Within r2SCAN+rVV10, VS2Br2 (C2/m) is found to have an electron mass within layers of 5.4 m_e, an electron density of states mass of 6.5 m_e, an effective density of conduction states at 300 K of 4.2e+20 per cm³, a distance to the next conduction band of its spin of 0.00 eV, a hole mass of 4.9 m_e and a hole mass within layers of 3.7 m_e.
Within r2SCAN+U+rVV10, C4H12Co2N2O8P2 (P-1) is found to have an electron mass within layers of 19 m_e, an electron density of states mass of 9.4 m_e, an effective density of conduction states at 300 K of 7.2e+20 per cm³, a distance to the next conduction band of its spin of 0.08 eV, a hole mass of 21 m_e and a hole mass within layers of 14 m_e.
Within r2SCAN+rVV10, MoO₃Cl (P1, #1) is found to have an electron mass within layers of 0.29 m_e, an electron density of states mass of 1.5 m_e, an effective density of conduction states at 300 K of 4.5e+19 per cm³, a distance to the next conduction band of 1.46 eV, a hole mass of 1.5 m_e and a hole mass within layers of 0.98 m_e.
NpGeBr6 (C2/m) was studied in r2SCAN+rVV10, where its electron mass within layers equals 4.9 m_e, its electron density of states mass equals 9.3 m_e, its effective density of conduction states at 300 K equals 7.1e+20 per cm³, its distance to the next conduction band of its spin equals 0.05 eV, its hole mass equals 1.1 m_e and its hole mass within layers equals 0.79 m_e.